K2SiB6As (R-3m, no. 166) was studied in r2SCAN, where its energy of formation equals -0.13 eV per atom.